DFT results

[PBEsol] tetragonal HfCo4Al8 (I4/mmm): electronic density of states near the Fermi level (within about 0.4 eV) = 0.629 states/eV per atom
[PBEsol+D3(BJ)] tetragonal B2SbAs (P-4m2): G_H = 106.7 GPa, Hill Young's modulus E_H = 249.9 GPa, elastic modulus C11 = 281.8 GPa, elastic modulus C12 = 24.26 GPa, elastic modulus C13 = 72.03 GPa
[HSE06] tetragonal Al5PAs4 (I-4m2): calculated minimum direct energy gap = 2.284 eV
[GFN1-xTB (tight binding)] monoclinic Ga6N5P (Cm), +3% biaxial strain in the (001) plane, other dimensions held: E_strain = 15.68 meV/atom, average in-plane normal stress (+ tensile, − compressive) = 5.377 GPa
[PBE] Cd3Hg2S3Se2 (R3m), -0.5% biaxial strain in the (0001) plane: lattice parameter a = 4.263 Å, cell parameter along the c axis = 52.71 Å, density ρ = 5.959 g/cc, average nearest-neighbour interatomic distance = 2.595 Å, d_min(S–first shell) = 2.563 Å, longest center-to-vertex distance in the S coordination polyhedron = 2.603 Å
[PBE] zinc-blende gallium arsenide, -3% uniaxial strain along [001], other dimensions held: minimum optical phonon frequency ω_min at the Γ point (imaginary modes negative) = 266.2 cm-1
[WC] CsCl-type LiAg (Pm-3m): electronic density of states near the Fermi level (within about 0.2 eV) = 0.290 states/eV per atom
[PBE] orthorhombic LaPtInSi2 (Pmm2): longest center-to-vertex distance in the Si coordination polyhedron = 2.737 Å
[MACE-MPA-0 (machine-learned potential)] cubic Ba2OsGaO6 (Fm-3m) (remark: not the ground state): G_H = 63.59 GPa, Hill Young's modulus E_H = 164.6 GPa, elastic modulus C11 = 190.2 GPa, elastic modulus C12 = 104.8 GPa, elastic modulus C44 = 83.04 GPa, VRH Poisson's ratio = 0.294
[RPBE] CsPbF2I (Pmmm): volume = 34.3 Å³/atom
[rev-vdW-DF2] tetragonal La2ScAlO6 (P4/mmm): harmonic mean of the directional hole effective masses = 0.758 mₑ
[PBE+D3(BJ)] monoclinic Mo4SSe5Te2 (Pm), -1.5% uniaxial strain along [010]: harmonic mean of the directional hole effective masses = 1.271 mₑ, E_strain = 2.635 meV/atom, longitudinal stress in uniaxial tension (+) or compression (−) = -2.671 GPa
[r2SCAN] CsLaFeTaO6 (F-43m): maximum site-projected spin moment = 4.125 μ_B
[PBE] tetragonal Tl2HI (P4/mmm), at 1 GPa: electronic density of states near the Fermi level (within about 0.2 eV) = 0.078 states/eV per atom
[PBE+D3(BJ)] trigonal Ga4Te3Se (P3m1), +2% uniaxial strain along [0001] (remark: doubtful): CBM effective mass = 0.27 mₑ
[r2SCAN] monoclinic Nb3AsP2 (Cm), +2% biaxial strain in the (010) plane: volume = 16.8 Å³/atom
[PBE] trigonal Pt2Al3 (P-3m1), at 8 GPa: electronic density of states near the Fermi level (within about 0.2 eV) = 0.167 states/eV per atom
[PBEsol] rhombohedral Na2Hf3Cl8 (R3m), +1.5% biaxial strain in the (11-20) plane (remark: doubtful: the gap is so narrow that the bands may be inverted): CBM effective mass = 0.85 mₑ
[r2SCAN+rVV10] triclinic CdZnNbVO7 (P1), -3% biaxial strain in the (001) plane, other dimensions held: CBM effective mass = 2.05 mₑ
[PBEsol] orthorhombic CdZnSSe (Pmm2), at 0.5 GPa: harmonic mean of the directional hole effective masses = 0.238 mₑ
[PBEsol] MgZnSi2O6 (R3), -2.4% uniaxial strain along [11-20]: CBM effective mass = 0.39 mₑ
[PET-OMAD-S (machine-learned potential)] cubic Rb4Br3Cl (Pm-3m) (remark: without LO-TO splitting): highest optical phonon frequency at Γ = 94 cm-1
[PET-OMat-S (machine-learned potential)] trigonal PdMnSbBi (P3m1), +1.5% biaxial strain in the (0001) plane: E_strain = 2.571 meV/atom, average in-plane normal stress (+ tensile, − compressive) = 1.247 GPa
[PBEsol] Ba3SrNb2O9 (P-3m1), -2% uniaxial strain along [0001]: calculated band gap = 2.95 eV